Computed values

formula & system & theory & remark & harmonic frequency ω [cm^-1] \\
\hline
α-cristobalite SiO2(101) with 4.9 single silanols per nm² & band of the bend of OH bonded to Hf (one mode per cell) at the reacting site after the step Hf-O-H* + Ti(OMe)4 → Hf-O-Ti(OMe)3* + MeOH (earlier: HfCl4 binds at O-H and loses Cl as HCl, then H2O replaces the grafted group's Cl with OH, releasing HCl (three times)), 1.6 nm² cell & rev-vdW-DF2 & such values missed their lab check in r2SCAN+rVV10; the product may have lower forms; less sure, as it couples to atoms that were held & 393 \\